Task: estimate the LAK on r2SCAN geometries result for a Zn atom (neighbours O at 1.95, 2.00, 2.07 and 2.14 Å; nearest metal Ga at 2.98 Å; 4.01 Å from the defect) at an O vacancy (charge +1; the missing O was bonded to 2 Ga and 1 Zn; nearest metals Ga at 1.5 Å, Ga at 2.0 Å, Zn at 2.1 Å, Ga at 3.3 Å and Ga at 3.4 Å) in amorphous gallium zinc oxide with an atomic Ga:Zn ratio of 1:1 (remark: a learned potential made the glass; this form is never the stable one in HSE06).
Answer: s-channel spin population in the atom's projector augmented-wave sphere 0.002 electrons, p-electron spin moment of the atom within its PAW sphere 0.002 electrons and spin-up minus spin-down d occupation in the atom's PAW sphere 0.002 electrons

Q: What does ωB97M-V with measured sublimation enthalpies and rev-vdW-DF2's formation energy of the solid give for the reaction 8 Al(CH3CH(CH2)CH3)3(g) + Ta(CH3)3Cl2(g) → Al3Ta(s) + 3 Al(CH3CH(CH2)CH3)2(CH3)(g) + 2 Al(CH3CH(CH2)CH3)2Cl(g) + 14 CH3C(CH2)CH3(g) + 7 H2(g) (remark: this method missed its lab check)?
A: The ΔH_rxn(298 K) is 6.64 eV.

Q: What does scalar-relativistic CCSD(T) give for the beryllium–vanadium neutral-atom pair in isolation (state: lowest found, energy reference: free atoms) (remark: not checked against measurements)?
A: The interaction energy at a separation of 0.3 Å is 887.4 eV, the interaction energy at a separation of 0.35 Å is 608.4 eV, the interaction energy at a separation of 0.4 Å is 433.2 eV, the interaction energy at a separation of 0.45 Å is 319.4 eV, the interaction energy at a separation of 0.5 Å is 242.1 eV and the interaction energy at a separation of 0.6 Å is 145.4 eV.

Q: What does PBEsol give for P21/c Hf0.5Zr0.5O2 with 18.8% of the cations replaced by La, charge-balanced by O vacancies at 4.69% site concentration (cell and ions relaxed to zero stress, single Hf13Zr13La6O61 SQS cell) (remark: not checked against measurements)?
A: The shortest pseudocubic lattice parameter is 5.230 angstrom, the median of the three pseudocubic lattice parameters is 5.260 angstrom and the max(apc, bpc, cpc) is 5.375 angstrom.